DFT results

compound  symmetry  system  theory  remark  result
electron-impact cracking of MnI(CO)5 gas to Mn(CO)5⁺ + I + 2e⁻  -  -  PBE0-D3(BJ)//ωB97X-D3(BJ)  not checked against measurements  thermochemical threshold Eth(0 K) 9.82 eV
a-InGaZnO4 at a low density of 5.53 g/cm³  -  O atom (bonded to 1 Ga and 2 Zn; to 1 Ga and 3 Zn without the defect; 3.40 Å from the defect) at interstitial H (charge +1; as a hydroxyl; nearest metals Zn at 2.4 Å, Zn at 2.4 Å, Zn at 2.4 Å, Ga at 2.4 Å and In at 2.7 Å)  LAK on r²SCAN geometries  such values missed their lab check; a learned potential made the glass  C_Q(¹⁷O) 3.65 MHz
Mo(C2H5)F adsorbed on the Mo (110) facet  -  -  RPBE//rev-vdW-DF2  the same calculation in rev-vdW-DF2 missed its lab check  formation energy referenced to solid Mo and gas-phase CH4, HF and H2 1.01 eV
elementary step acac* + NH3* -> Hacac* + NH2* on the Ni(111) surface  -  Hacac: acetylacetone (enol), acac: acetylacetonate  optB88-vdW//rev-vdW-DF2  the same calculation in rev-vdW-DF2 missed its lab check  activation energy relative to the separately adsorbed reactants 1.01 eV
α-cristobalite SiO2(101) surface with 4.9 single silanol groups per nm²  -  C atom (in C2H6InO3; bonded to 3 H and In) of the adsorbed product of the step O-InMe2* + O3 → O-InMe(CH2-OOOH)* (earlier: InMe3 binds at O-H and loses Me as CH4), coverage = 0.61/nm2  HSE06 ΔSCF on r²SCAN+rVV10 geometries  not checked against measurements; the product may have lower forms  shift in carbon 1s binding energy from that of carbon bonded to 3 H and In in trimethylindium vapour 0.08 eV
clean Ir(111)  -  Cl atom (in Cl2Si; bonded to Si, and to Ir of the surface) of reacted SiHCl3 (split into Cl2Si (on Ir), H (on Ir) and Cl (on Ir)), coverage = 0.98/nm2  r²SCAN on r²SCAN+rVV10 geometries  other products may be lower  initial-state Bader charge of Cl (no core hole) -0.66 e; Bader atomic charge q(Cl) in the core-hole final state, hole charge counted -0.07 e; Bader electrons gained by the adsorbate upon core-hole creation (overestimates the charge transfer) 0.72
the gas-phase reaction SeH(iBu) → SeH2 + Me2C=CH2  -  -  transition-state theory on r²SCAN-D4//PBE0-D3(BJ)  not checked against measurements  log10 of the high-pressure-limit unimolecular rate constant k∞ in s⁻¹ at 200 °C -12.4; log10 of the high-pressure-limit unimolecular rate constant k∞ in s⁻¹ at 300 °C -7.8; log10 of the high-pressure-limit unimolecular rate constant k∞ in s⁻¹ at 400 °C -4.5
single Li atom on freestanding 1T-ZrS2 monolayer with two S vacancies at nearest sites on opposite faces  -  adsorption site, 46-atom periodic sheet  HSE06+rVV10 on r²SCAN+rVV10 geometries  the spin state depends on the k-mesh  top filled electronic level, measured from the vacuum level on the side where the atom sits -4.81 eV; LUMO level, with the atom-side vacuum level as zero -4.46 eV
amorphous In-Zn-O with In:Zn = 1:5  -  Zn atom (bonded to 4 O; 3.23 Å from the defect) at an O vacancy holding one H (charge -1; as H on metal; the missing O was bonded to 4 Zn; nearest metals Zn at 1.8 Å, Zn at 1.9 Å, Zn at 2.4 Å, Zn at 2.6 Å and Zn at 3.2 Å)  r²SCAN  not checked against measurements; a learned potential made the glass; it may ionize in a larger cell; metals trap two of the electrons, and in HSE06 such forms are almost never as stable as charge +1; without the cell's charged background, about 0.2 eV higher per unit of positive charge; with the core hole its sign may differ  initial-state contribution to the Zn 1s binding energy shift from the average over Zn atoms in the defect-free film 0.22 eV; defect-induced initial-state shift in the Zn 1s binding energy of the same atom 0.26 eV
zircon-type hafnium silicate  -  B_Si–V_O pair, ground-state structure at each charge state q  DD-r²SCAN  the supercell may bias an open shell's anisotropy; not checked against measurements  dE_f/dε_∥ ((001) biaxial strain, tension positive, charge state +2, EF = E_VBM) 10 meV/%; lowest slope of formation energy vs. tensile strain among defect orientations, uniaxial stress along [100], charge +2, Fermi level at the valence band maximum -70 meV/%; strain coefficient of the formation energy (tension positive) for uniaxial loading along [100] with free lateral relaxation, most positive over orientations, charge +2, Fermi level at EV 79 meV/%
ruthenium aluminide  Pm-3m  B_i center, minimum-energy position, 2 Al and 4 Ru around B, α-B (rhombohedral) as the reservoir  RPBE on rescaled r²SCAN geometries  not checked against measurements  solution energy without ZPE correction 0.83 eV
hydroxylated monoclinic ZrO2(-111), with 4.5 bridging OH per nm²  -  inhibitor layer of (dimethylamino)trimethylsilane (bound by SiMe3(NMe2) + H* → SiC3H9* + C2H7N), 1.33 nm² cell  HSE06-D3(BJ)//r²SCAN+rVV10  r2SCAN+rVV10 missed its lab check on layers' densities and losses  saturation uptake per unit area, until sites run out or further molecules gain over 0.5 eV less than the first 3.0 molecules per nm²
clean Si(001)-(2×1) apart from the reaction site  -  reaction SiCl2* → SiCl* + Cl* (decomposition of an adsorbed fragment; the group's Cl moves to a surface Si atom that is bonded to its site) bridging neighbouring atoms of two dimers in one row (Si and Si), surface supercell of 2.36 nm²  rev-vdW-DF2//r²SCAN+rVV10  r2SCAN+rVV10 missed its lab check on barriers; a state with two lone dangling bonds may have a lower, spin-polarized form; the saddle covers only part of the step  barrier height 0.27 eV; reverse barrier 0.73 eV
an isolated pair of neutral Be and Zn atoms  -  lowest electronic state found, the interaction energy over the bare nuclei's repulsion  scalar-relativistic r²SCAN  not checked against measurements  screening function of the repulsive pair potential at 0.35 Å 0.138; screening function of the repulsive pair potential at 0.4 Å 0.114; screening function of the repulsive pair potential at 0.45 Å 0.0948; screening function of the repulsive pair potential at 0.5 Å 0.0789; screening function of the repulsive pair potential at 0.6 Å 0.0538; screening function of the repulsive pair potential at 0.7 Å 0.0366
perovskite SrTiO3/CaHfO3 (111) superlattice  -  3 and 1 cation planes in turn, stress-free, space group R3, pseudocubic axes a ≤ b ≤ c  PBEsol on r²SCAN+rVV10 geometries  not checked against measurements  average Born effective charge of Sr along the a axis 2.51 e; average Born effective charge of Sr along the b axis 2.51 e; mean Z*cc(Sr) 2.51 e; average Born effective charge of Ca along the a axis 2.50 e; average Born effective charge of Ca along the b axis 2.50 e; mean Z*cc(Ca) 2.50 e
an isolated pair of neutral Cd and Lu atoms  -  lowest electronic state found, relative to the separate atoms  scalar-relativistic ωB97M-V  not checked against measurements  two-body interaction energy at 2.6 Å separation 0.278 eV; two-body interaction energy at 2.8 Å separation -0.081 eV
amorphous In-Ga-Zn oxide (In:Ga:Zn = 1:1:2)  -  Zn atom (bonded to 4 O at 1.95 to 2.04 Å), defect-free, quenched sample 4  HSE06 on r²SCAN geometries  such values missed their lab check; a learned potential made the glass  ⁶⁷Zn quadrupolar coupling constant C_Q 17.8 MHz
bare TiN(100)  -  reaction MoCl5 → MoCl4* + Cl* at a full inhibitor layer of 1-hexyne (bound by BuCCH → C6H9* + ½ H2; 5.6 per nm²), less one molecule per cell,, 1.78 nm² cell  optB88-vdW//r²SCAN+rVV10  not checked against measurements; from a constrained structure, not a true saddle; the inhibitors move aside, over an unknown barrier; the top may be a constrained point on the way into the layer  ΔE‡ relative to the separated reactants -1.01 eV; transition-state energy difference between the inhibited and uninhibited surfaces (inhibited − uninhibited, each at its best site) 4.05 eV
native-oxide model for ruthenium consisting of a disordered RuO2 layer on Ru(0001) with 3.8 OH per square nanometre  -  reaction O-H* + HfCl4 → O-HfCl3* + HCl at a full inhibitor layer of (dimethylamino)trimethylsilane (bound by SiMe3(NMe2) + H* → SiC3H9* + C2H7N; 2.5 per nm²), 10 Pa gas pressure, 1.57 nm² cell  transition-state theory on optB88-vdW//r²SCAN+rVV10  not checked against measurements; from a constrained structure, not a true saddle; its electronic state is in doubt; one patch of a glass that a learned potential made; other bonds change too; the inhibitors move aside, over an unknown barrier; the top may be a constrained point on the way into the layer; with estimated vibrations  Arrhenius activation energy Ea with the adsorbed state as initial state, T = 250 °C 0.93 eV; log10 of the rate constant from the adsorbed state in s⁻¹ at 250 °C 3.1; log10 of the probability of reaction per gas-surface collision at 250 °C -11.3
Al7InN8  Cm  Cr_Al center, ordered alloy, Wyckoff position 4b, coordinated by 4 N at an average distance of 1.89 Å  HSE  a charge may not be stable; this method missed its lab check  maximum stable charge state 2 e
gaseous BiCl2⁻  -  anion of: bismuth dichloride  ωB97M-V//ωB97X-D3(BJ)  -  spin multiplicity of the ground state 3
β-silicon nitride  -  B_Si–O_N pair, charge 0, on the N site with 3 Si at 1.73 Å, atom: B with 3 N at 1.47 to 1.51 Å, part of the defect  r²SCAN  -  ground-state partial charge on boron from Bader analysis 2.23 e
Cl⁻ + Sn(OH)2 dissociation channel of isolated SnCl(OH)2⁻  -  -  ωB97M-V//ωB97X-D3(BJ)  not checked against measurements  dissociation energy (T = 0 K) 1.69 eV
SiO2 layer on the 4H-SiC(11-20) surface  -  Si atom (bonded to 2 O at 1.61 to 1.65 Å and 2 C at 1.89 to 2.10 Å; 1.4 Å from the defect's centre; 0.5 Å into the amorphous SiO2 from the interface) at an O vacancy (charge 0; 0.6 Å into the amorphous SiO2 from the interface) in a stack  PBEsol ΔSCF on HSE06 geometries  atoms' shifts narrowly missed their lab check; one small model of the interface; the frozen core made Si's shifts 12% too large in test molecules; includes this model's interface dipole  Si 2p core-level shift (CLS) referenced to the average binding energy inside the 4H-SiC with the defect absent 1.57 eV; Si 2p binding energy shift due to initial-state effects, relative to the line averaged over the 4H-SiC interior before the defect is introduced 1.19 eV; final-state term of ΔBE(Si 2p) vs. avg. BE inside defect-free 4H-SiC 0.38 eV